Simulation summary

crystal; symmetry; method; volume [Å³/atom]
Tl2PdBr3F; Amm2; r²SCAN+rVV10; 28.1